Simulation summary

A Co dopant on a Pd site in ZnPd2Y3 (space group P4/mmm, tetragonal) (1 out of 8) was studied in HSE06 hybrid DFT (remark: doubtful: it includes the strain energy of another functional's geometry), where its energy of substitution equals 2.49 eV.
A neutral Zn-on-Cd antisite (site 3 of 3) in Cd3Zn3S4Te2 (space group Cm) (36-atom cell) was studied in GGA-PBEsol, where its calculated largest energy gap near the Fermi level equals 0.383 eV and its calculated ε(lowest unoccupied) − ε(highest occupied) equals 0.383 eV.